Calculated properties

| crystal | symmetry | system | method | remark | result |
|---|---|---|---|---|---|
| R3m InGaZnO4 with 11.1% of the Ga atoms replaced by Pb (1.4×10²¹ cm⁻³) | - | crystal with Ga and Zn in separate layers, periodic array of neutral dopants, at the undoped r2SCAN lattice, no spin-orbit coupling | LAK on r²SCAN geometries | not checked against measurements; its carriers are neither clearly free nor bound; the conduction band edge is ill-defined | shift on doping of the lowest level into which the conduction band edge splits (majority spin) -0.985 eV; spectral weight of the lowest level into which the conduction band edge splits (majority spin) 57 %; shift on doping of the second-lowest level into which the conduction band edge splits (majority spin) 0.800 eV; spectral weight of the second-lowest level into which the conduction band edge splits (majority spin) 42 % |
| the reaction Pt(CH3)3(Cp)* → Pt(CH2)(CH3)2(Cp)* + H* on Pt(111) | - | - | harmonic transition-state theory on optB88-vdW//rev-vdW-DF2 | the same calculation in rev-vdW-DF2 missed its lab check on barriers | log10 of the forward rate constant in s⁻¹ (200 °C) 5.0; log10 of the forward rate constant in s⁻¹ (300 °C) 6.3; log10 of the forward rate constant in s⁻¹ (400 °C) 7.3; log10 of the reaction probability per collision from the gas (300 °C) -0.9 |
| gas-phase formation of Ta(NH2)2Br3 and HBr from Ta(NH2)Br4 and NH3 by protonolysis | - | - | ωB97M-V//ωB97X-D3(BJ) | this method missed its lab check on transition metals' reaction enthalpies | reaction enthalpy at 298 K 34.9 kJ/mol; Gibbs energy of reaction at 100 °C and 1 bar 33.4 kJ/mol; Gibbs energy of reaction at 200 °C and 1 bar 32.4 kJ/mol; Gibbs energy of reaction at 300 °C and 1 bar 31.1 kJ/mol; Gibbs energy of reaction at 400 °C and 1 bar 29.6 kJ/mol |
| Ru | Fm-3m | in tension along [210], other stresses relaxed | r2SCAN meta-GGA | - | lowest phonon frequency (over a small supercell's wavevectors without the translations, negative if imaginary, at 5% tensile strain) 1.23 THz |
| InAl3As4 | P-43m | Cr-on-Al substitution, an ordered alloy | HSE06 hybrid DFT | this method missed its lab check on levels | zero phonon line (electron capture at charge 0) 1.20 eV; relaxation energy (electron capture at charge 0) 0.19 eV; mean phonon energy (electron capture at charge 0) 27 meV; lower bound on the Huang Rhys factor (electron capture at charge 0) 6.9; classical barrier to nonradiative capture (electron capture at charge 0) 1.38 eV; emission peak if radiative (electron capture at charge 0) 1.01 eV |
| 3C-SiC | - | F-on-C substitution, charge +2, 1 unpaired electron, no free-carrier scattering, 1e20 defects/cm³ | HSE06 (partly with r²SCAN force constants) + T-matrix and Boltzmann transport | the same calculation in r2SCAN missed its lab check on dopants that give free carriers; the defect's scattering is probably a little low; leaves out scattering by the defect's spin or reorientation; may not be converged in the phonon mesh; from a small supercell, whose images affect the defect strongly; rough, as an atom is too loosely held to be harmonic | lattice thermal conductivity at 300 K (with only the defect's force-constant change) 179 W/(m K) |
| (2×2) fcc-hollow O adlayer (0.25 ML) on Ir(111) with a further 3.9 F per nm² adsorbed | - | removal of one surface atom as IrF(g), 1.02 nm² cell | RPBE//r²SCAN+rVV10 | not checked against measurements; an upper bound | removal energy (at the easiest site found, with any ligands taken from the surface) 6.30 eV |
| a Ga dangling bond (backed by three As) near the interface of HfO2 on GaAs(110) | - | 1.0 Å into the GaAs from interface 1, the upper (110) face of GaAs against HfO2, total charge +1, reaction: Ga-H → bare Ga + H in a nearby bond | HISS | one path at one site in one model; the bonds that change differ from those named; not checked against measurements | reverse barrier 0.28 eV |
| dissociation of adsorbed CH3 into CH2* and H* on Al-terminated NiAl(100) | - | - | r²SCAN+rVV10//rev-vdW-DF2 | not checked against measurements | reaction energy (each species adsorbed separately) -0.18 eV |
| RhSi | Pnma | dissolved Fe, rich limits set by the pure elements or spontaneous vacancies, ignoring other compounds | PBEsol on r²SCAN geometries | not checked against measurements | equilibrium activation energy of diffusion as an interstitial, from its most stable site (Rh-rich) 2.60 eV; equilibrium activation energy of diffusion as an interstitial, from its most stable site (Si-rich) 4.37 eV |
| Nb on Ti's site in amorphous TiSi | - | mean over sites | PBEsol on r²SCAN geometries | not checked against measurements; a learned potential made the glass; sites were chosen for an easy hop of the host's atom | binding energy to a neighbouring Ti vacancy (positive if they attract) 0.03 eV; barrier to hop into a neighbouring Ti vacancy 1.14 eV; activation energy of the vacancy hop relative to Ti's own (barrier difference less binding) 0.22 eV |
| Zn at the Ru(0001)/N-terminated WC-type TaN(0001) coincidence interface | - | one solute atom per 1.01 nm², matched at 16:13 surface cells, rotated by 13.9°, TaN strained by 2.2% and 2.2% | r2SCAN meta-GGA | this method missed its lab check; an idealized interface, with no sites tried inside the TaN; the fracture surfaces are metastable | Rice-Wang change in the work of separation per solute atom (negative if embrittling) (solute on the TaN fracture surface) 0.33 eV; change in the work of separation per area (solute on the TaN fracture surface) 0.05 J/m² |
| 2H-AlN | - | defect pair of a Hf-on-Al substitution and a C-on-N substitution, charge -1, spin 1/2, about Cs symmetry, nucleus: Al with 4 N at 1.85 to 1.90 Å, 3.2 Å from the atom with the most spin, mean of 2 alike | PBEsol on HSE06 geometries | the isotropic part lacks core polarization | isotropic ²⁷Al hyperfine coupling a 29.0 MHz; axial ²⁷Al hyperfine coupling b (A∥ = a + 2b) 0.90 MHz |
| bare Ge(100), with buckled dimers (p(2×2)) | - | surface Ge atom (bonded to 3 Ge, and to Al of the adsorbate; 0.2 Å below the adsorbate-free surface's top heavy atom; one of 2 alike) beside the adsorbed product of the step AlMe3 → AlMe2* + Me*, coverage 0.78 per nm² | r²SCAN+rVV10 | the product may have lower forms | shortest bond length Ge-Ge 2.48 Å; longest bond length Ge-Ge 2.52 Å; bond length Ge-Al (to the adsorbate) 2.60 Å |
| orthorhombic Sb2Se3 | Pnma | Al on Sb's site, on the 4c site with 5 Se neighbours at a mean 2.84 Å, with the pure elements as reservoirs | r²SCAN+rVV10 with HSE06 band edges | not checked against measurements | formation energy with Fermi level in mid gap -1.20 eV; most stable charge with Fermi level in mid gap 0.00 e |
| amorphous indium gallium zinc oxide with an atomic ratio of In:Ga:Zn = 1:1:2 | - | O atom (bonded to 1 In and 2 Zn; 1.56 Å from the defect) at interstitial H (charge -1; as a hydroxyl; nearest metals Zn at 2.2 Å, In at 2.4 Å, Zn at 2.4 Å, Zn at 2.7 Å and Zn at 3.0 Å) | r2SCAN meta-GGA | such values missed their lab check; a learned potential made the glass; it may ionize in a larger cell; metals trap two of the electrons, and in HSE06 such forms are almost never as stable as charge +1 | quadrupole coupling C_Q of ¹⁷O 3.01 MHz; field-gradient asymmetry η 0.87 |
| (101)-oriented alpha-cristobalite SiO2 with a silanol number of 4.9 OH/nm2 (all single silanols) | - | reaction O-SiH2(NEt2)* + H2 → O-SiH3* + HNEt2 (co-reactant's ligand exchange; following O-H* + SiH2(NEt2)2 → O-SiH2(NEt2)* + HNEt2; the grafted Si is bonded to one O of the surface), 1.63 nm² cell | r²SCAN+rVV10 | - | H-N distance at the transition state (a bond that the reaction forms) 1.25 Å; Si-H distance at the transition state (a bond that the reaction forms) 1.83 Å; H-H distance at the transition state (a bond that the reaction breaks) 1.11 Å; Si-N distance at the transition state (a bond that the reaction breaks) 1.84 Å; lower bound on the transition state's imaginary frequency 1308 cm-1 |
| free-standing ZrO2 slab (parent phase: monoclinic P21/c, orientation: (111), cation layers: 6) | - | bare, doped with 2 La for Zr and 1 O vacancy per 49 Å² cell, dopants in the outermost cation layer | LDA on r²SCAN+rVV10 geometries | not checked against measurements | solution energy (taking up hexagonal La2O3 and giving off monoclinic ZrO2) -0.730 eV per La; change on doping in the vacuum-level step (face near the dopants minus far face) -0.53 eV |
| free-standing ZrO2 slab (parent phase: monoclinic P21/c, orientation: (101), cation layers: 8) | - | with 2 H2O taken up on each face per 42 Å² cell | one-shot HSE06 on r²SCAN+rVV10 orbitals and geometries | not checked against measurements; sensitive to the arrangement of H | change in ionisation energy from the bare film (from the bulk band edge, mean of both faces) 0.93 eV |
| short-circuited W(110)/Pca2_1-ZrO2(001)/W(110) heterostructure | - | 8 cation planes thick, bcc W strained to fit the film, abrupt single-domain model, polarization counted from cubic fluorite, with 1 O added for each outermost cation at its top interface | PBEsol on r²SCAN+rVV10 geometries | not checked against measurements | difference between the polarities in the two interfaces' mean electron barrier (polarized up minus down) -0.45 eV; energy difference between the polarities (polarized up minus down) -0.05 J/m² |
| reconstructed OH-terminated amorphous InGaZnO4 surface after OH-to-Br exchange at 5.2 nm⁻² | - | recoil ejection of GaBr from the surface, kick along the outward normal to the group GaBr as a whole with ligands that it shared with its neighbours, which has 4 Ga-O and 1 Br-In bonds to the surface and whose Ga lies 2.33 Å below the highest atom, 1.16 nm² cell at 0 K, one trajectory after a recoil of 16.91 eV | r²SCAN molecular dynamics | a learned potential made the glass | gain in potential energy (at 98.8 fs) 7.73 eV; gain in potential energy (at 119.8 fs) 9.07 eV; gain in potential energy (at 143.8 fs) 9.68 eV; gain in potential energy (at 170.14 fs) 10.30 eV; gain in potential energy (at 206.33 fs) 12.07 eV; gain in potential energy (at 258.88 fs) 11.77 eV |
| NbAs | I41md | free-standing 1.13 nm thick (112) film, 10 atomic layers, unlike faces with the top one Nb-terminated, with 3.2 N atoms/nm² adsorbed in an ordered layer on the top face | RPBE on rescaled r²SCAN geometries | functionals differ widely on its moments | largest atomic magnetic moment 0.00 μB |
| TiSi2 | Cmcm | Cl interstitial defect, most stable site, Cl next to 4 Si and 3 Ti, host Si displaced off the lattice sites, Cl taken from HCl with release of H2 | RPBE on rescaled r²SCAN geometries | not checked against measurements | solution energy (without zero-point energy) 6.84 eV; solution energy (with zero-point energy from r2SCAN) 6.86 eV |
| β-Ga2O3 | - | defect pair of a Ga monovacancy and a Hf-on-Ga substitution, charge 0, spin 1, on the Ga site with 4 O at a mean 1.84 Å and the Ga site with 4 O at a mean 1.84 Å, about C2h symmetry, nucleus: Ga with 4 O at 1.83 to 1.88 Å, 3.28 Å from the atom with the most spin, mean of 4 alike | r²SCAN on HSE06 geometries | the isotropic part lacks core polarization; in a test radical the isotropic part was over 25% off the all-electron value | isotropic ⁶⁹Ga hyperfine coupling a -1.63 MHz; axial ⁶⁹Ga hyperfine coupling b (A∥ = a + 2b) 0.19 MHz |